Simulation summary

| Crystal | System | Functional | Remark | Result |
|---|---|---|---|---|
| Mo(110) surface with a 1/2 ML (2×1) oxygen overlayer in threefold sites | surface Mo atom (bonded to O and 10 Mo, and to 2 O of the adsorbate; 1.1 Å below the adsorbate-free surface's top heavy atom; one of 3 alike) beside intact adsorbed RuO4, at a coverage of 0.89/nm² | PBEsol ΔSCF on r2SCAN+rVV10 geometries | its lab check passed, but had no case like this; partly dissociated, with a bond stretched by over 18%; at best metastable, as a reacted form is lower; a bond of the surface opens | EB(Mo 3d5/2) (EF = 0, calibrated to one experimental line) 228.39 eV; Mo 3d5/2 binding energy shift relative to the substrate peak 0.50 eV |
| bare W(110) | Mo atom (in Cl3MoO; bonded to O and 3 Cl, and to 2 W of the surface) of the adsorbed product of the step MoOCl4 → MoOCl3* + Cl*, coverage 0.88 per nm² | PBEsol ΔSCF on r2SCAN+rVV10 geometries | its lab check passed, but had no case like this; not fully relaxed in its magnetic state; its calibration, in a metal, may not carry over; the product may have lower forms; less sure for a transition metal in a compound | EB(Mo 3d5/2) (EF = 0, calibrated to one experimental line) 227.93 eV |
| α-cristobalite SiO₂ (101) with silanol number αOH = 4.9 nm⁻² (single silanols) | Mo atom (in C5MoO5; bonded to 5 C, and to O of the surface) of the adsorbed product of the step Mo(CO)6 → Mo(CO)5* + CO, at a coverage of 0.61/nm² | PBEsol ΔSCF on r2SCAN+rVV10 geometries | its lab check passed, but had no case like this; its calibration, in a metal, may not carry over; the product may have lower forms; less sure for a transition metal in a compound | Mo 3d5/2 binding energy (referenced to the vacuum level of the adsorbate-free surface, calibrated to one measured line) 233.79 eV |
| clean anatase TiO₂(101) surface | Mo atom (bonded to 2 O and 2 Cl, and to O of the surface) of intact adsorbed MoO2Cl2, at a coverage of 0.86/nm² | r2SCAN ΔSCF on r2SCAN+rVV10 geometries | its lab check passed, but had no case like this; partly dissociated, with a bond stretched by over 18%; its calibration, in a metal, may not carry over; less sure, as electrons probably drifted into a level that the hole pulls down; functionals disagree widely; less sure for a transition metal in a compound | Mo 3d5/2 binding energy (referenced to the vacuum level of the adsorbate-free surface, calibrated to one measured line) 238.00 eV |
| hydroxylated m-HfO₂(1̄11) slab with 2.3 singly coordinated and 2.3 bridge-bonded OH groups per nm² of surface | Mo atom (bonded to 6 F, and to 2 O of the surface) of intact adsorbed MoF6, at a coverage of 0.76/nm² | PBEsol ΔSCF on r2SCAN+rVV10 geometries | its lab check passed, but had no case like this; partly dissociated, with a bond stretched by over 18%; its calibration, in a metal, may not carry over; less sure, as electrons probably drifted into a level that the hole pulls down; functionals disagree widely; less sure for a transition metal in a compound | Mo 3d5/2 binding energy (referenced to the vacuum level of the adsorbate-free surface, calibrated to one measured line) 239.00 eV |
| bare Ir(111) | Mo atom (in MoO2; bonded to 2 O, and to 2 Ir of the surface) of the adsorbed product of the step MoO2Cl* → MoO2* + Cl* (earlier: MoO2Cl2 dissociates at its bond to Cl), coverage 0.98 per nm² | PBEsol ΔSCF on r2SCAN+rVV10 geometries | its lab check passed, but had no case like this; its calibration, in a metal, may not carry over; the product may have lower forms; less sure for a transition metal in a compound | EB(Mo 3d5/2) (EF = 0, calibrated to one experimental line) 228.81 eV |
| (111) surface of TiN with a full oxygen overlayer where the next nitrogen layer would lie and hydrogen on every third oxygen atom | Mo atom (bonded to H and 5 Cl, and to Ti of the surface) of intact adsorbed MoCl5, at a coverage of 1.08/nm² | RPBE ΔSCF on r2SCAN+rVV10 geometries | its lab check passed, but had no case like this; an idealized termination; may be in another magnetic state; its calibration, in a metal, may not carry over; a bond of the surface opens; less sure for a transition metal in a compound | EB(Mo 3d5/2) (EF = 0, calibrated to one experimental line) 228.03 eV |
| Mo(110)/a-SiO₂/Mo(110) MIM structure with 1.8 added oxygen atoms per nm² | Mo atom (bonded to 2 O at 2.10 to 2.48 Å and 7 Mo at 2.67 to 3.19 Å; in the electrode's outer plane) in a stack | r2SCAN ΔSCF | atoms' shifts narrowly missed their lab check; one small model of the interface; the stack has a lower, rebuilt form | EB(Mo 3d5/2) relative to EF, calibrated to one measured peak 228.36 eV; EB(Mo 3d) − mean EB(Mo 3d, electrode interior) 0.29 eV |